{"formula": "hydroxylated anatase TiO2(001) slab with 4.7 terminally bound OH per nm² of surface", "case": "Ti atom (in C7H11NTi; bonded to N and 5 C, and to 2 O of the surface) of the adsorbed product of the step O-H* + O-Ti(C5H5)(NMe2)2* → (O)2Ti(C5H5)(NMe2)* + HNMe2 (earlier: TiCp(NMe2)3 binds at O-H and loses NMe2 as HNMe2), coverage 0.78 per nm²", "xc": "HSE06 ΔSCF on r²SCAN+rVV10 geometries", "remark": "its lab check passed, but had no case like this; the real surface's full reconstruction is left out; its calibration, in a metal, may not carry over; the product may have lower forms; less sure for a transition metal in a compound", "binding energy Eb of the titanium 2p3/2 level with respect to the vacuum level of the surface without adsorbates (calibrated to one measured line) [eV]": 461.88}
{"formula": "clean (001) face of TiSi2 in the C54 structure", "case": "surface Ti atom (bonded to 8 Si, and to F of the adsorbate; level with the adsorbate-free surface's top heavy atom) beside intact adsorbed SiF2, coverage 0.64 per nm²", "xc": "RPBE ΔSCF on r²SCAN+rVV10 geometries", "remark": "its lab check passed, but had no case like this; the thin slab distorts; the surface is metastable, as it has a lower form; its calibration, in a metal, may not carry over; a bond of the surface opens", "Ti 2p3/2 core-level binding energy relative to EF (calibrated against one experimental peak) [eV]": 454.02}
{"formula": "clean TiN(100) surface", "case": "surface Ti atom (bonded to 5 N, and to Br of the adsorbate; 0.1 Å below the adsorbate-free surface's top heavy atom; one of 3 alike) beside reacted SiBr4 (split into Br3Si (on Ti) and Br (on Ti)), coverage 0.86 per nm²", "xc": "RPBE ΔSCF on r²SCAN+rVV10 geometries", "remark": "its lab check passed, but had no case like this; its calibration, in a metal, may not carry over; other products may be lower", "Ti 2p3/2 core-level binding energy relative to EF (calibrated against one experimental peak) [eV]": 454.94}
{"formula": "metal-insulator-metal stack (amorphous SiO2, TiN(001) electrodes, O excess of 1.7 atoms/nm²)", "case": "Ti atom (bonded to 4 N at 2.08 to 2.12 Å; 2.1 Å from the defect's centre; 2.1 Å into the electrode from the electrode's other outer plane) at an N vacancy (4.2 Å into the electrode from the electrode's outer plane) in a stack", "xc": "LAK ΔSCF on r²SCAN geometries", "remark": "atoms' shifts narrowly missed their lab check; one small model of the interface", "Ti 2p3/2 BE (vs. EF, calibrated to one measured line) [eV]": 454.35, "Ti 2p XPS chemical shift from the mean line of the electrode interior in the defect-free stack [eV]": -0.62}